Relaxed structures from a DFT study of a Ga vacancy near the interface of HfO2 on GaAs(110)

They can include metastable forms and reference structures, such as a clean host or a free molecule. Learned potentials proposed many of the starting structures, and made any amorphous part.

A periodic cell (As48Ga47H4Hf39O78, charge -1), relaxed in r2SCAN:
216
Lattice="11.3358 0 0 0 12.0234 0 -0.0142 0.5917 27.5038" pbc="T T T"
As 7.056 0.157 0.019
Ga 8.24 2.29 0.138
As 6.909 4.394 0.301
As 1.333 3.894 0.411
Ga 8.725 10.426 0.512
Ga 2.984 1.998 0.562
Ga 8.461 6.217 0.634
As 1.346 8.101 0.645
As 7.297 8.413 0.62
As 2.038 11.715 0.745
Ga 2.486 5.995 0.757
Ga 5.81 0.295 2.216
As 9.924 2.15 2.162
As 3.98 10.596 2.234
Ga 5.445 8.449 2.302
Ga 0.258 0.22 2.414
Ga 11.319 4.13 2.418
Ga 5.698 4.346 2.437
As 4.243 6.304 2.425
As 4.393 2.298 2.514
As 9.948 6.197 2.539
As 10.042 10.32 2.543
Ga 11.307 8.241 2.572
As 7.078 0.22 4.344
Ga 8.549 2.186 4.251
As 6.984 8.324 4.337
As 1.456 4.246 4.394
As 7.127 4.225 4.414
Ga 8.435 6.275 4.443
Ga 8.501 10.272 4.447
Ga 2.828 10.357 4.417
Ga 2.926 2.263 4.477
Ga 2.851 6.286 4.455
As 1.453 8.296 4.509
As 1.429 0.324 4.557
As 9.899 2.26 6.337
Ga 5.69 0.237 6.369
Ga 5.703 4.237 6.429
Ga -0.003 4.263 6.362
As 9.901 6.284 6.426
Ga 5.678 8.277 6.412
As 4.253 10.273 6.416
Ga 11.311 0.27 6.51
As 4.288 2.242 6.497
As 4.288 6.249 6.45
Ga 0.019 8.268 6.49
As 9.924 10.26 6.467
As 7.11 0.217 8.368
Ga 8.497 2.249 8.353
As 1.438 4.253 8.356
Ga 8.507 6.255 8.442
As 7.082 8.262 8.436
Ga 2.83 10.268 8.432
As 1.401 0.236 8.515
Ga 2.834 2.228 8.472
As 7.085 4.248 8.452
Ga 2.871 6.246 8.464
As 1.443 8.238 8.486
Ga 8.536 10.239 8.485
As 9.97 2.246 10.328
Ga 5.668 12.237 10.343
Ga 0.058 4.245 10.352
Ga 5.624 4.225 10.439
As 9.926 6.22 10.439
Ga 5.641 8.277 10.429
As 4.23 2.203 10.487
As 4.251 6.252 10.506
Ga 0.054 8.187 10.514
As 9.989 10.202 10.501
As 4.192 10.261 10.46
Ga 0.016 0.227 10.559
Ga 8.494 2.308 12.25
As 7.267 12.217 12.215
As 1.516 4.202 12.32
As 7.026 4.222 12.436
Ga 8.382 6.244 12.351
As 7.017 8.259 12.437
Ga 2.731 10.239 12.49
Ga 8.564 10.151 12.492
Ga 2.906 2.164 12.591
Ga 2.968 6.174 12.641
As 1.448 8.143 12.561
As 1.359 12.262 12.654
Ga 5.662 12.128 13.945
Ga 11.318 4.508 14.143
As 10.014 2.347 14.203
As 9.661 6.249 14.406
Ga 11.172 8.201 14.416
As 4.151 10.244 14.403
Ga 5.69 4.174 14.526
Ga 5.644 8.26 14.497
As 4.328 2.087 14.583
Ga 11.116 12.233 14.641
As 4.292 6.199 14.744
As 9.783 10.198 14.68
H 8.959 2.426 15.284
O 1.164 5.059 15.415
O 6.479 11.681 15.598
H 6.605 8.484 15.707
O 7.022 4.121 15.951
O 0.402 8.01 16.31
O 0.078 0.71 16.522
Hf 4.367 11.909 16.636
Hf 8.326 5.611 16.739
Hf 1.56 6.243 16.834
O 8.657 7.889 17.214
O 9.063 3.811 17.312
Hf 10.245 9.055 17.336
O 6.524 6.291 17.424
Hf 7.239 11.61 17.385
O 3.075 1.172 17.482
O 5.848 1.186 17.477
O 2.738 10.733 17.493
Hf 6.918 2.859 17.618
O 3.227 7.477 17.64
O 8.519 1.307 17.669
Hf 10.384 2.318 17.668
O 2.882 4.905 17.714
O 5.083 3.766 17.844
O 5.375 10.499 17.78
O 8.984 10.651 17.819
O 0.216 5.51 18.034
Hf 4.635 5.93 18.02
Hf 1.289 12.169 18.074
O 1.075 2.439 18.219
Hf 3.202 3.003 18.394
Hf 3.705 9.278 18.505
O 8.71 5.945 18.741
O 0.086 10.387 18.663
Hf 7.415 7.568 18.932
O 10.63 7.917 19.047
O 10.796 0.901 19.138
O 5.28 7.753 19.22
O 7.243 11.78 19.486
Hf 10.544 5.913 19.643
Hf 9.313 11.659 19.626
O 7.153 3.2 19.655
O 10.418 3.435 19.683
O 2.162 9.048 19.875
O 7.705 9.271 19.893
O 1.917 0.643 20.007
O 4.326 2.112 20.049
O 4.94 5.205 19.97
O 2.241 3.725 20.057
O 4.196 10.377 20.242
Hf 0.177 9.117 20.374
Hf 0.717 2.38 20.467
Hf 6.282 10.468 20.67
O 7.248 6.798 20.814
Hf 8.769 3.381 20.936
O 8.933 1.236 20.973
Hf 5.521 3.417 20.971
O 0.663 6.362 21.034
O 10.151 10.557 21.076
O 9.404 5.265 21.221
Hf 3.489 0.524 21.259
Hf 5.262 6.764 21.271
O 3.287 7.021 21.389
Hf 2.258 5.146 21.561
O 5.434 12.104 21.619
O 10.034 7.994 21.684
O 5.311 8.795 21.844
Hf 3.129 9.116 21.789
O 0.158 1.256 22.126
O 0.907 3.651 22.133
O 7.222 4.323 22.119
O 4.101 4.249 22.232
O 1.134 8.882 22.236
O 7.592 10.888 22.314
O 2.928 1.793 22.631
Hf 8.172 6.251 22.581
O 3.06 11.014 22.631
O 5.951 2.308 22.712
Hf 9.186 9.515 22.732
Hf 9.645 0.877 22.866
O 9.326 2.969 22.856
Hf 0.198 7.226 23.097
O 5.873 6.464 23.182
O 7.709 8.25 23.304
O 1.774 5.866 23.374
Hf 6.272 12.266 23.413
O 9.985 6.02 23.608
Hf 0.915 2.405 23.81
O 3.561 8.557 23.848
O 10.074 11.101 23.751
Hf 5.726 8.611 23.925
Hf 4.229 3.032 23.975
Hf 7.603 3.176 24.023
O 7.924 1.125 24.074
O 10.239 8.582 24.2
O 5.546 10.58 24.213
O 7.817 5.313 24.488
O 4.673 0.993 24.559
Hf 3.405 11.49 24.611
O 10.678 1.393 24.652
O 2.433 3.207 24.849
O 4.017 5.032 24.771
O 1.687 12.502 24.79
O 0.171 4.184 24.887
O 5.932 3.522 25.027
Hf 5.824 5.666 25.216
O 0.824 7.195 25.18
O 0.994 9.83 25.225
Hf 2.05 5.261 25.294
Hf 11.271 11.547 25.308
Hf 9.823 5.084 25.385
O 5.726 7.595 25.589
Hf 2.601 8.584 25.694
O 8.822 3.376 25.798
Hf 10.772 8.502 26.13
O 3.585 10.223 26.075
O 3.098 6.739 26.409
O 9.693 6.783 26.573
O 10.073 10.446 26.614
H 6.538 9.04 26.826
H 3.965 2.717 26.859

A periodic cell (As48Ga47H4Hf39O78, charge -1), relaxed in r2SCAN:
216
Lattice="11.3358 0 0 0 12.0234 0 -0.0142 0.5917 27.5038" pbc="T T T"
As 6.989 0.095 0.029
Ga 8.123 2.244 0.109
As 6.805 4.342 0.27
As 1.418 3.71 0.423
Ga 8.639 10.374 0.512
Ga 2.796 1.58 0.565
Ga 8.416 6.113 0.568
As 1.134 11.656 0.613
As 7.302 8.307 0.673
Ga 2.524 5.823 0.879
As 0.534 7.358 1.018
As 9.693 2.312 2.21
Ga 0.757 9.447 2.196
As 4.176 10.277 2.217
Ga 5.811 0.088 2.269
As 10.117 6.161 2.299
As 4.322 2.082 2.449
Ga 0.012 4.046 2.385
Ga 5.579 4.209 2.399
Ga 11.14 0.397 2.467
As 4.29 6.285 2.465
Ga 5.636 8.397 2.512
As 9.876 10.36 2.599
Ga 8.481 2.261 4.341
As 7.126 4.308 4.347
As 7.109 0.242 4.383
As 1.423 0.304 4.417
Ga 2.904 2.247 4.439
As 1.474 4.269 4.37
Ga 8.597 6.334 4.445
Ga 2.818 6.368 4.414
As 1.551 8.49 4.415
Ga 3.073 10.412 4.399
As 7.106 8.262 4.48
Ga 8.491 10.274 4.572
As 9.946 2.286 6.343
Ga 0.058 0.297 6.443
Ga 5.748 0.294 6.405
As 4.317 2.288 6.448
Ga 0.062 4.265 6.364
Ga 5.708 4.323 6.391
As 4.253 6.302 6.444
As 10.024 6.308 6.419
Ga 0.087 8.354 6.396
Ga 5.693 8.289 6.479
As 4.337 10.34 6.483
As 9.973 10.309 6.513
As 7.161 0.264 8.4
Ga 8.547 2.286 8.359
As 1.484 4.267 8.367
As 7.116 4.285 8.413
Ga 8.552 6.285 8.415
As 1.471 8.274 8.446
Ga 2.873 10.297 8.448
As 1.447 0.27 8.488
Ga 2.892 2.256 8.453
Ga 2.884 6.278 8.478
As 7.123 8.285 8.473
Ga 8.57 10.274 8.513
As 10.001 2.274 10.343
Ga 5.705 0.234 10.36
Ga 0.093 4.264 10.353
Ga 5.662 4.252 10.418
As 9.959 6.239 10.427
Ga 0.054 0.255 10.535
As 4.271 2.225 10.481
As 4.28 6.275 10.514
Ga 0.082 8.21 10.484
Ga 5.675 8.296 10.457
As 10.023 10.228 10.519
As 4.226 10.281 10.481
As 7.291 12.229 12.243
Ga 8.52 2.319 12.26
As 1.547 4.217 12.322
Ga 8.412 6.256 12.344
As 7.052 4.236 12.426
As 7.048 8.273 12.465
Ga 2.752 10.249 12.493
Ga 8.595 10.166 12.507
Ga 2.936 2.178 12.581
Ga 2.995 6.189 12.649
As 1.467 8.152 12.55
As 1.387 12.277 12.643
Ga 5.671 12.13 13.96
Ga 0.008 4.511 14.139
As 10.043 2.354 14.212
As 9.679 6.246 14.409
Ga 11.191 8.2 14.413
As 4.159 10.246 14.417
Ga 5.706 4.173 14.513
Ga 5.665 8.269 14.52
As 4.339 2.093 14.589
Ga 11.145 12.238 14.636
As 9.815 10.204 14.693
As 4.321 6.201 14.758
H 8.997 2.43 15.303
O 1.187 5.064 15.415
O 6.474 11.671 15.62
H 6.602 8.506 15.747
O 7.023 4.112 15.954
O 0.401 8.002 16.32
O 0.075 0.706 16.533
Hf 4.365 11.903 16.648
Hf 8.322 5.598 16.732
Hf 1.537 6.234 16.851
O 8.65 7.886 17.211
O 9.054 3.804 17.325
Hf 10.237 9.049 17.338
O 6.514 6.278 17.422
Hf 7.238 11.605 17.402
O 3.067 1.16 17.494
O 5.841 1.178 17.493
O 2.719 10.722 17.494
Hf 6.91 2.851 17.623
O 3.208 7.465 17.638
O 8.511 1.301 17.674
Hf 10.376 2.31 17.674
O 2.864 4.893 17.735
O 5.362 10.495 17.812
O 8.977 10.643 17.833
O 5.072 3.755 17.852
O 0.185 5.473 18.028
Hf 4.619 5.916 18.008
Hf 1.277 12.16 18.082
O 1.069 2.424 18.238
Hf 3.188 2.991 18.408
Hf 3.678 9.266 18.499
O 8.696 5.943 18.733
O 0.062 10.38 18.689
Hf 7.4 7.556 18.918
O 10.635 7.894 19.043
O 10.783 0.891 19.148
O 5.257 7.739 19.217
O 7.241 11.778 19.504
Hf 10.521 5.889 19.64
Hf 9.309 11.65 19.648
O 7.142 3.166 19.666
O 10.403 3.407 19.697
O 2.133 9.019 19.875
O 7.681 9.26 19.879
O 1.9 0.619 20.024
O 4.913 5.183 19.976
O 4.304 2.091 20.067
O 2.227 3.701 20.078
O 4.153 10.363 20.244
Hf 0.147 9.1 20.386
Hf 0.701 2.356 20.483
Hf 6.251 10.451 20.645
O 7.226 6.786 20.803
O 8.933 1.196 21.021
Hf 8.758 3.332 20.955
Hf 5.507 3.403 20.972
O 0.638 6.319 21.045
O 10.136 10.552 21.108
O 9.366 5.232 21.201
Hf 3.467 0.501 21.276
Hf 5.238 6.758 21.251
O 3.261 7.001 21.388
Hf 2.245 5.121 21.581
O 5.411 12.076 21.614
O 10.015 7.986 21.665
O 5.279 8.786 21.844
Hf 3.1 9.1 21.769
O 0.153 1.226 22.147
O 7.195 4.289 22.107
O 0.892 3.622 22.154
O 4.087 4.229 22.264
O 1.113 8.857 22.254
O 7.531 10.823 22.32
Hf 8.142 6.219 22.561
O 2.898 1.766 22.657
O 5.928 2.273 22.709
Hf 9.17 9.523 22.742
O 3.056 10.983 22.657
Hf 9.661 0.826 22.932
O 9.305 2.949 22.888
Hf 0.161 7.171 23.074
O 5.844 6.449 23.163
O 7.696 8.221 23.318
O 1.758 5.831 23.393
Hf 6.254 12.224 23.407
O 9.958 5.959 23.565
Hf 0.916 2.362 23.817
O 3.521 8.505 23.821
O 10.019 11.068 23.842
Hf 5.741 8.586 23.908
Hf 4.196 3.012 23.982
Hf 7.553 3.131 24.002
O 7.895 1.087 24.07
O 10.203 8.513 24.157
O 5.497 10.548 24.242
O 7.775 5.27 24.453
O 4.669 0.977 24.551
Hf 3.42 11.463 24.635
O 10.68 1.378 24.692
O 1.66 12.391 24.787
O 2.418 3.174 24.876
O 0.16 4.152 24.899
O 3.958 5.049 24.871
O 5.882 3.508 25.02
Hf 5.799 5.645 25.207
O 0.78 7.172 25.166
Hf 9.761 5.009 25.332
Hf 1.977 5.227 25.34
O 0.86 9.739 25.541
Hf 11.26 11.607 25.539
O 5.641 7.575 25.571
Hf 2.538 8.507 25.556
O 8.752 3.321 25.783
Hf 10.599 8.493 26.087
O 3.428 10.155 26.087
O 9.579 6.685 26.467
O 2.932 6.821 26.549
O 9.888 10.35 26.606
H 3.712 2.021 26.82
H 6.381 8.924 26.985

A periodic cell (As48Ga47H4Hf39O78, net moment 1 μB), relaxed in r2SCAN:
216
Lattice="11.3358 0 0 0 12.0234 0 -0.0142 0.5917 27.5038" pbc="T T T"
Ga 8.233 2.319 0.13
As 6.915 4.431 0.316
Ga 3.213 11.052 0.252
As 0.959 11.945 0.301
Ga 8.688 10.419 0.474
Ga 8.47 6.255 0.732
As 1.283 7.895 0.709
As 7.294 8.397 0.677
As 2.164 3.388 0.828
Ga 2.582 5.862 0.889
Ga 5.769 0.313 2.132
As 9.859 2.298 2.184
As 4.096 2.475 2.291
Ga 0.245 4.046 2.419
As 4.246 10.403 2.362
Ga 11.284 0.309 2.455
Ga 5.661 4.359 2.459
As 4.312 6.362 2.519
Ga 5.65 8.407 2.488
As 9.954 10.282 2.545
As 10.047 6.117 2.553
Ga 11.28 8.23 2.641
As 7.041 0.348 4.288
Ga 8.536 2.296 4.291
As 1.425 0.349 4.42
Ga 2.895 2.329 4.448
As 7.08 4.257 4.443
Ga 2.823 10.36 4.387
As 1.458 4.298 4.516
Ga 8.513 6.231 4.467
Ga 2.875 6.316 4.513
As 1.453 8.316 4.537
As 7.097 8.286 4.464
Ga 8.442 10.331 4.458
Ga 5.69 0.267 6.349
As 9.914 2.283 6.344
Ga 0.005 0.291 6.439
Ga 11.322 4.291 6.449
As 4.254 10.298 6.392
As 4.275 2.254 6.458
Ga 5.676 4.261 6.46
As 4.284 6.279 6.507
As 9.91 6.295 6.474
Ga -0.003 8.304 6.503
Ga 5.681 8.292 6.464
As 9.909 10.314 6.45
As 7.104 0.238 8.354
Ga 8.5 2.259 8.356
As 1.45 4.267 8.401
Ga 2.838 10.287 8.419
As 1.403 0.252 8.47
Ga 2.833 2.24 8.456
As 7.083 4.258 8.46
Ga 2.853 6.275 8.502
Ga 8.491 6.274 8.468
As 1.43 8.269 8.493
As 7.085 8.291 8.471
Ga 8.539 10.271 8.487
Ga 5.664 0.226 10.333
As 9.968 2.26 10.33
Ga 5.618 4.237 10.444
Ga 0.054 4.256 10.379
Ga 0.017 0.241 10.526
As 4.229 2.213 10.472
As 9.925 6.233 10.453
As 4.25 6.27 10.525
Ga 0.046 8.204 10.52
Ga 5.638 8.296 10.453
As 9.988 10.22 10.499
As 4.19 10.276 10.452
Ga 8.487 2.317 12.247
As 7.269 12.224 12.201
As 1.516 4.209 12.335
As 7.023 4.234 12.437
Ga 8.381 6.254 12.361
As 7.017 8.268 12.454
Ga 2.727 10.247 12.476
Ga 8.563 10.158 12.491
Ga 2.905 2.172 12.581
As 1.444 8.152 12.563
As 1.36 12.269 12.62
Ga 2.964 6.184 12.653
Ga 5.666 12.136 13.927
Ga 11.311 4.506 14.149
As 10.011 2.345 14.198
As 9.659 6.249 14.417
Ga 11.168 8.203 14.415
As 4.152 10.254 14.385
Ga 5.685 4.184 14.523
Ga 5.643 8.269 14.509
As 4.332 2.093 14.57
Ga 11.113 12.22 14.594
As 9.774 10.195 14.681
As 4.288 6.209 14.755
H 8.954 2.402 15.281
O 1.158 5.046 15.425
O 6.482 11.688 15.585
H 6.592 8.494 15.729
O 7.014 4.131 15.956
O 0.407 8.012 16.314
O 0.078 0.692 16.477
Hf 4.381 11.906 16.607
Hf 8.327 5.605 16.745
Hf 1.569 6.244 16.823
O 8.666 7.862 17.237
O 9.068 3.808 17.296
Hf 10.249 9.035 17.345
O 3.073 1.167 17.434
Hf 7.255 11.602 17.365
O 5.849 1.174 17.478
O 6.526 6.29 17.453
O 2.743 10.719 17.474
O 8.511 1.304 17.623
Hf 10.375 2.296 17.593
Hf 6.915 2.851 17.607
O 3.246 7.478 17.644
O 2.888 4.904 17.706
O 5.085 3.772 17.846
O 5.383 10.482 17.752
O 9.003 10.644 17.811
O 0.231 5.52 18.035
Hf 4.635 5.923 18.032
Hf 1.294 12.152 18.017
O 1.066 2.445 18.165
Hf 3.203 2.997 18.359
Hf 3.73 9.281 18.479
O 0.091 10.368 18.683
O 8.712 5.915 18.77
Hf 7.428 7.537 18.959
O 10.793 0.892 19.079
O 10.639 7.896 19.068
O 5.279 7.75 19.265
O 7.273 11.752 19.472
Hf 10.559 5.885 19.647
Hf 9.342 11.635 19.625
O 7.15 3.186 19.651
O 10.409 3.436 19.658
O 1.952 0.642 19.918
O 2.191 9.038 19.891
O 7.736 9.252 19.889
O 4.355 2.106 20.005
O 2.247 3.709 20.034
O 4.924 5.202 19.999
O 4.225 10.413 20.206
Hf 0.705 2.352 20.366
Hf 0.186 9.094 20.384
Hf 6.321 10.444 20.663
Hf 8.773 3.365 20.923
O 7.256 6.805 20.863
O 8.943 1.214 20.962
Hf 5.527 3.409 20.969
O 0.687 6.313 21.049
O 10.151 10.514 21.088
Hf 3.575 12.464 21.1
O 9.44 5.243 21.257
Hf 5.253 6.761 21.292
Hf 2.238 5.065 21.6
O 3.282 6.996 21.55
O 5.509 12.116 21.584
O 10.029 7.943 21.724
Hf 3.119 9.107 21.777
O 5.281 8.805 21.885
O 0.175 1.108 21.954
O 0.933 3.517 22.114
O 7.223 4.336 22.11
O 1.142 8.851 22.249
O 4.094 4.207 22.255
O 7.572 10.824 22.325
O 3.02 1.702 22.534
O 3.087 11.013 22.516
Hf 8.216 6.23 22.592
O 5.959 2.317 22.725
O 9.309 2.948 22.834
Hf 9.209 9.522 22.763
Hf 9.685 0.886 22.863
Hf 0.201 7.185 23.109
O 5.82 6.496 23.214
O 1.669 5.707 23.428
O 7.743 8.229 23.364
Hf 6.304 12.278 23.399
Hf 1.217 2.004 23.556
O 10.036 5.923 23.713
O 10.008 11.118 23.805
Hf 5.797 8.598 23.936
Hf 4.237 3.01 23.976
Hf 7.619 3.191 24.031
O 3.544 8.896 24.015
O 7.946 1.128 24.07
O 10.276 8.545 24.194
O 5.621 10.579 24.287
O 4.633 0.915 24.471
O 10.852 1.429 24.519
O 7.745 5.333 24.48
Hf 3.536 11.258 24.521
O 1.785 12.277 24.63
O 2.312 3.214 24.716
O 4.014 4.965 24.827
O 5.924 3.476 25.052
O 0.971 7.324 25.114
Hf 5.798 5.655 25.241
Hf 2.019 5.275 25.366
O 0.96 9.86 25.407
Hf 11.298 11.612 25.394
Hf 9.713 5.194 25.554
O 5.637 7.598 25.6
O 8.813 3.376 25.794
Hf 2.552 8.544 25.818
O 0.198 4.707 25.938
Hf 10.746 8.576 26.131
O 3.447 10.334 26.324
O 3.071 6.696 26.497
O 9.58 6.929 26.603
O 9.955 10.4 26.578
H 6.424 8.886 26.956
H 4.06 0.773 27.125
As 7.046 0.781 27.484

A periodic cell (As48Ga47H4Hf39O78, net moment 1 μB), relaxed in r2SCAN:
216
Lattice="11.3358 0 0 0 12.0234 0 -0.0142 0.5917 27.5038" pbc="T T T"
Ga 8.187 2.269 0.127
As 6.869 4.378 0.288
As 1.316 0.09 0.401
As 1.225 4.034 0.434
Ga 2.844 2.104 0.477
Ga 8.683 10.354 0.522
Ga 8.472 6.157 0.668
As 7.284 8.318 0.665
Ga 2.199 6.24 0.92
As 2.379 9.982 0.986
Ga 5.853 0.249 2.18
As 9.775 2.118 2.208
Ga 0.378 7.938 2.177
Ga 11.299 0.158 2.441
As 4.285 2.16 2.446
Ga 5.569 4.253 2.379
As 4.157 6.267 2.44
As 10.134 10.029 2.44
Ga 11.228 4.045 2.474
As 9.974 6.148 2.542
Ga 5.609 8.244 2.491
As 4.276 10.328 2.469
As 7.12 0.093 4.304
Ga 8.46 2.144 4.294
As 1.408 0.198 4.446
As 1.442 4.151 4.4
As 7.035 4.166 4.373
As 1.446 8.171 4.42
Ga 8.589 10.121 4.388
Ga 2.882 2.157 4.463
Ga 2.86 6.188 4.516
Ga 8.469 6.155 4.467
As 7.072 8.181 4.462
Ga 2.824 10.212 4.484
As 9.893 2.176 6.328
Ga 5.711 12.15 6.341
Ga 5.685 4.15 6.43
Ga 0.012 4.16 6.385
As 9.917 6.165 6.442
Ga 0.003 8.172 6.425
As 9.936 10.176 6.448
Ga 11.325 0.182 6.452
As 4.29 2.132 6.457
As 4.286 6.159 6.496
Ga 5.678 8.182 6.474
As 4.255 10.181 6.466
Ga 8.506 2.169 8.355
As 1.455 4.165 8.37
As 7.086 4.164 8.443
As 1.43 8.163 8.445
As 7.115 12.164 8.353
Ga 2.851 2.141 8.457
Ga 2.859 6.176 8.491
Ga 8.509 6.17 8.451
As 7.096 8.185 8.471
Ga 2.819 10.191 8.461
Ga 8.543 10.167 8.474
As 1.396 12.19 8.483
As 9.97 2.189 10.334
Ga 5.67 12.172 10.331
Ga 0.066 4.18 10.363
Ga 5.625 4.166 10.435
As 9.933 6.156 10.444
As 4.238 2.139 10.478
As 4.254 6.196 10.521
Ga 0.053 8.129 10.491
Ga 5.644 8.221 10.453
As 9.995 10.146 10.492
As 4.192 10.201 10.477
Ga 0.019 12.196 10.541
As 7.271 12.171 12.203
Ga 8.491 2.265 12.251
As 1.52 4.16 12.335
As 7.026 4.183 12.436
Ga 8.388 6.202 12.355
As 7.024 8.218 12.456
Ga 8.571 10.111 12.487
Ga 2.738 10.197 12.506
Ga 2.908 2.12 12.582
As 1.449 8.105 12.55
As 1.364 12.221 12.641
Ga 2.968 6.136 12.65
Ga 5.67 12.09 13.933
As 10.01 2.326 14.208
Ga 11.323 4.484 14.156
As 9.671 6.233 14.409
Ga 11.177 8.188 14.411
As 4.153 10.219 14.426
Ga 5.695 4.154 14.529
Ga 5.65 8.238 14.514
As 4.342 2.054 14.569
Ga 11.128 12.222 14.632
As 9.792 10.187 14.681
As 4.295 6.175 14.758
H 8.958 2.383 15.296
O 1.153 5.035 15.444
O 6.495 11.683 15.594
H 6.604 8.463 15.73
O 7.03 4.127 15.962
O 0.411 8.015 16.314
O 0.093 0.729 16.524
Hf 4.379 11.942 16.625
Hf 8.337 5.62 16.736
Hf 1.577 6.256 16.823
O 8.675 7.909 17.217
O 9.08 3.83 17.315
Hf 10.257 9.077 17.331
O 6.542 6.306 17.436
Hf 7.251 11.622 17.376
O 3.098 1.201 17.495
O 5.87 1.205 17.466
O 2.743 10.764 17.486
Hf 10.402 2.339 17.649
Hf 6.933 2.877 17.629
O 3.248 7.503 17.627
O 8.543 1.323 17.692
O 2.899 4.931 17.725
O 5.39 10.523 17.787
O 8.998 10.672 17.825
O 5.1 3.787 17.863
Hf 4.649 5.956 18.018
O 0.256 5.551 18.063
Hf 1.305 12.203 18.073
O 1.091 2.479 18.221
Hf 3.214 3.036 18.402
Hf 3.713 9.306 18.478
O 8.73 5.965 18.746
O 0.094 10.429 18.675
Hf 7.435 7.59 18.927
O 10.815 0.95 19.145
O 10.635 7.955 19.067
O 5.292 7.772 19.224
O 7.256 11.822 19.483
Hf 10.556 5.945 19.649
Hf 9.322 11.718 19.614
O 7.167 3.225 19.675
O 10.432 3.484 19.695
O 2.16 9.067 19.864
O 7.701 9.301 19.886
O 1.927 0.687 20.01
O 4.946 5.231 19.988
O 4.337 2.156 20.065
O 2.258 3.762 20.076
O 4.195 10.407 20.221
Hf 0.176 9.171 20.376
Hf 0.723 2.424 20.459
Hf 6.279 10.505 20.634
O 7.268 6.838 20.823
Hf 8.789 3.416 20.948
O 8.951 1.274 20.996
Hf 5.541 3.459 20.978
O 0.667 6.387 21.075
O 10.153 10.619 21.085
Hf 3.502 0.568 21.246
O 9.422 5.306 21.243
Hf 5.281 6.803 21.262
O 3.297 7.049 21.383
Hf 2.281 5.179 21.583
O 5.446 12.145 21.598
O 10.043 8.055 21.704
Hf 3.134 9.146 21.741
O 5.313 8.836 21.836
O 0.182 1.297 22.131
O 0.926 3.687 22.147
O 7.238 4.367 22.128
O 4.121 4.298 22.284
O 1.141 8.93 22.255
O 7.595 10.924 22.301
Hf 8.192 6.292 22.588
O 3.084 11.037 22.6
O 2.962 1.806 22.668
O 5.976 2.347 22.714
Hf 9.188 9.606 22.726
Hf 9.682 0.904 22.886
O 9.347 3.009 22.873
Hf 0.208 7.238 23.069
O 5.892 6.515 23.185
O 7.727 8.308 23.325
O 1.793 5.904 23.407
Hf 6.306 12.316 23.381
O 10.001 6.068 23.637
Hf 0.934 2.444 23.798
O 3.554 8.556 23.797
O 10.086 11.141 23.807
Hf 5.762 8.659 23.896
Hf 4.235 3.089 24
Hf 7.613 3.214 24.015
O 7.946 1.164 24.074
O 10.211 8.618 24.208
O 5.537 10.631 24.167
O 7.836 5.352 24.495
Hf 3.463 11.577 24.536
O 4.729 1.068 24.568
O 10.7 1.453 24.679
O 1.674 12.443 24.718
O 2.434 3.264 24.851
O 0.187 4.23 24.895
O 3.987 5.142 24.93
O 5.928 3.602 25.006
Hf 5.841 5.726 25.224
O 0.835 7.278 25.184
Hf 9.82 5.093 25.407
Hf 2.006 5.317 25.355
Hf 11.277 11.677 25.457
O 5.617 7.658 25.572
Hf 2.634 8.613 25.56
O 0.948 9.82 25.601
O 8.809 3.39 25.808
O 3.567 10.283 25.985
Hf 10.68 8.555 26.051
O 9.71 6.782 26.59
O 2.912 6.964 26.623
O 9.963 10.412 26.593
H 3.858 2.649 26.803
H 6.388 8.888 26.959
As 7.032 0.692 27.493
